Computed values

Compound, Space group, System, Theory, Remark, Result
ordered PtSi0.5Sn0.5, No. 43, -, SOGGA, -, DOS within ~0.4 eV of E_F 0.383 states/eV per atom
NpB2, P6/mmm, -, AM05, -, DOS within ~0.4 eV of E_F 1.067 states/eV per atom; maximum site-projected spin moment 1.458 μB
RuIrO4, No. 31, "(001) biaxial strain, ε = +1.2%", LDA, "doubtful: the average over energy may be far from the value at the Fermi level itself, and can even change the other way", DOS within ~0.4 eV of E_F 0.542 states/eV per atom
ordered Ge0.25Sn0.75S1.5Te0.5, No. 156, -, SOGGA, -, DOS within ~0.4 eV of E_F 0.275 states/eV per atom
Ta3Nb2WC6, No. 156, -, r²SCAN, -, DOS within ~0.4 eV of E_F 0.356 states/eV per atom
AgAu5In4Sb4, No. 2, "+1.5% (100) biaxial strain, out-of-plane dimension fixed", vdW-DF, -, DOS within ~0.4 eV of E_F 0.390 states/eV per atom
VSn4S4Se6, P3m1, -, r2SCAN+rVV10, -, DOS within ~0.4 eV of E_F 0.233 states/eV per atom; spin polarization around the Fermi energy 68.66 %; maximum site-projected spin moment 1.595 μB
Pt5Rh2Al7, Cmmm, -, GGA-PBEsol, -, DOS within ~0.4 eV of E_F 0.395 states/eV per atom
Sc3Ti3P2As3Sb, No. 8, -, GGA-PBEsol, -, DOS within ~0.4 eV of E_F 0.454 states/eV per atom
C10H6Cl2AgI4N2, No. 2, -, r2SCAN+D3(BJ)-ATM, -, DOS within ~0.4 eV of E_F 0.114 states/eV per atom
Sc8ZrN6, No. 148, P = 3 GPa, GGA-PBEsol, -, DOS within ~0.4 eV of E_F 0.352 states/eV per atom
SnPt2MoTe8, No. 10, -, r²SCAN, -, DOS within ~0.4 eV of E_F 0.493 states/eV per atom
PdAgCuS4, Imma, -, MS-B86bl, "doubtful: the average over energy may be far from the value at the Fermi level itself, and can even change the other way", DOS within ~0.4 eV of E_F 0.425 states/eV per atom
Pd2CoNiSb8, No. 2, "(001) biaxial strain, ε = +0.75%", HSE, -, DOS within ~0.4 eV of E_F 0.338 states/eV per atom; total energy per atom referenced to zero strain 1.553 meV per atom; average in-plane stress (tensile positive) 1.464 GPa
ordered ZrS0.2Se0.8Te, No. 156, -, rev-vdW-DF2, -, DOS within ~0.4 eV of E_F 0.316 states/eV per atom
ZrMo3S7Te, No. 156, -, r2SCAN+D3(BJ), -, DOS within ~0.4 eV of E_F 0.171 states/eV per atom